Simulation summary

ωB97X-D3(BJ) predicts that gaseous SnMe3(NC4H8)⁻ (doublet, anion of: trimethyl(pyrrolidino)tin) (remark: the ion is at best metastable) has a maximum C–Sn–N valence angle of 168 degrees.
ωB97X-D3(BJ) gives gaseous SnMe3(dmp) (name: (3-dimethylaminopropyl)trimethyltin) a maximum C–Sn–N valence angle of 172 degrees.